Calculated properties

rev-vdW-DF2 run on transfer of the CH₃C(O)CHC(CH₂)O ligand from adsorbed Ru(CH₃C(O)CHC(CH₂)O) to the Ru(0001) surface, giving Ru* and CH₃C(O)CHC(CH₂)O* (remark: this method missed its lab check) finished: reaction barrier measured from the adsorbed reactant = 0.51 eV
r²SCAN+rVV10//rev-vdW-DF2 run on BHN(CH₃)₂* → N(CH₃)₂* + BH* on Mo(321) (remark: the same calculation in rev-vdW-DF2 missed its lab check) finished: reaction barrier measured from the adsorbed reactant = 0.91 eV